DFT results

According to rev-vdW-DF2, Pt_6 cluster on monolayer WS2 (no reaction with the surface) (remark: the same calculation in r2SCAN+rVV10 missed its lab check) has an energy of the heaped or upright form less the flat-lying form of -1.36 eV.
According to RPBE//rev-vdW-DF2, the reaction SiH2F* → SiH2* + F* on Si-terminated C54-TiSi2(111) has a reaction barrier measured from the adsorbed reactant of 0.23 eV.
According to ωB97M(2)//PBE0-D3(BJ), the gas-phase reaction GaCl3(OH2) → GaCl3 + H2O (remark: this method missed its lab check) has a DH_298 (bond dissociation enthalpy) of 78.6 kJ/mol.
According to HSE06 at r2SCAN's lattice, a defect pair of a Ge dopant on a Si site and a N dopant on an O site (Ge_Si–N_O) in alpha-quartz silicon dioxide (charge +1, C1 symmetry, atom: the defect's N, with 1 Si and 1 Ge as neighbours) has a highest local vibrational mode (LVM) frequency with only this atom allowed to move of 763 1/cm.
At the HSE06 + Boltzmann transport with a constant relaxation time level, AgSb2Y (P4/nmm, no. 129) (r²SCAN geometry) (remark: the same calculation in r2SCAN missed its lab check on Hall coefficients for a constant mean free path; a component's sign depends on the scattering that is assumed; may not be converged; so anisotropic that a polycrystal's value can lie far from the mean) shows a 295 K ordinary Hall coeff. (low field, B along a, − for electrons, + for holes) of -25.3 ×10⁻¹⁰ m³/C, a low-field ordinary Hall coefficient RH at 295 K for B ∥ c of -1.24 ×10⁻¹⁰ m³/C and a directional mean of the ordinary Hall coefficient for ωcτ ≪ 1 at 295 K (RH < 0 for electrons) of -17.3 ×10⁻¹⁰ m³/C.
According to hybrid DFT (HSE06), a Si atom (bonded to 4 C at 1.88 to 1.89 Å; 6.4 Å into the 4H-SiC from the interface at the C face (000-1) of 4H-SiC) in a stack of model 2 of SiO2 on polar 4H-SiC surfaces (remark: one small model of the interface) has a ground-state intrinsic atomic orbital (IAO) charge on the silicon atom of 1.05 e.
At the ωB97M-V//ωB97X-D3(BJ) level, the reaction CFCl2I⁺(g) → CCl2I⁺(g) + F(g) (remark: not checked against measurements) shows a ΔE_diss(0 K) of 2.36 eV.
At the CCSD(T)//ωB97X-D3(BJ) level, the gas-phase dissociative ionization e⁻ + SeMe(SiH3) → Se(SiH3)⁺ + CH3 + 2 e⁻ (remark: not checked against measurements) shows a 0 K thermochemical threshold energy of 11.72 eV.
According to transition-state theory on rev-vdW-DF2//r2SCAN+rVV10, MoCl5 adsorbed on a full inhibitor layer of acetylacetone (enol) (bound by Hacac + NH2* → C5H7O2* + NH3; 3.4 per nm²) on a-Si3N4 with an areal density of 4.3 per nm² for NH2 and 4.3 per nm² for NH (1.16 nm² slab cell, gas phase at 10 Pa) (remark: not checked against measurements; one patch of a glass that a learned potential made; the slab has a lower form; with estimated vibrations) has a log10 θeq of the intact molecule at 400 °C, neglecting reactions of -5.3.
According to RPBE//r2SCAN+rVV10, the etch step *AgCl + *Cl → AgCl2(g) (the Ag is an adatom, and takes Cl from the terrace) on Ag(111) with 3.5 Cl/nm² on the terrace (lateral cell area of 1.15 nm²) (remark: not checked against measurements; the product is barely a minimum) has a ΔE to the adsorbed final state, prior to desorption of -0.02 eV.
According to DFT (r2SCAN), symmetric [1-100] tilt GB on the (11-22) plane in hcp Zr (remark: not checked against measurements) has a work of separation of the perfect crystal along the grain boundary planes of 3.72 J/m².
According to HSE06 ΔSCF on r2SCAN geometries, an O atom (neighbours Zn at 1.83 Å (which has 3 O), In at 2.15 Å (6 O), In at 2.20 Å (6 O)) in low-density amorphous InGaZnO4 (4.75 g/cm³) (undefected host, quenched structure no. 8) (remark: not checked against measurements; a learned potential made the glass) has an O 1s core-level binding energy shift relative to the O average in the defect-free film of -0.91 eV.
At the RPBE on r2SCAN geometries level, the I1 stacking fault on (0001) in Mg (P63/mmc) (remark: not checked against measurements) shows a fault energy per unit area of 16.7 mJ/m².
According to r2SCAN+rVV10, the reaction Ga(acac)3* → Ga vacancy + Ga(acac)3(g) at a top Ga atom (originally bonded to 3 F and 2 O) on fluorinated β-Ga2O3(010) with 11.6 F/nm² (lateral cell area of 1.37 nm²) (remark: not checked against measurements; a state may be metastable; crowded by its periodic images; the surface is metastable, as it has a lower form) has a ΔE_des of the etch product of 4.38 eV.
According to r2SCAN-D4/SMD//B3LYP-D4, Zr–N bond breaking by HF2⁻(aq) in the Zr(OH)3-NH2 cluster model of an oxidized Zr nitride surface (explicit solvation by 3 further H2O, 1 mol dm⁻³ etchant, mechanism in which the metal first coordinates the new ligand) (remark: this method missed its lab check; includes the metal's uptake of water; the metal may hold too few waters) has a ΔG of the reactant complex vs. separated reactants (25 °C) of -93.7 kJ/mol, a Gibbs free energy of the first transition state (Zr-F bond formation) relative to the separated reactants at 25 °C of -64.2 kJ/mol, a G(first intermediate) − G(separated reactants) at 25 °C (intermediate with the bond intact and a new non-water group on the metal) of -129.2 kJ/mol, a Gibbs free energy of TS2 (Zr–F bond formation) relative to the separated reactants at 25 °C of -102.7 kJ/mol, a ΔG(IM2) relative to isolated reactants (bond unbroken, new metal-bound group other than H₂O, T = 25 °C) of -154.7 kJ/mol and a relative Gibbs energy of TS3 (Zr-N scission, 25 °C, separated reactants = 0) of -113.0 kJ/mol.
According to PBE0-D3(BJ)//ωB97X-D3(BJ), gaseous W(C6H6)2 (name: bis(benzene)tungsten) (remark: not checked against measurements) has a vertical ionization energy of 5.15 eV and an adiabatic ionization potential of 5.21 eV.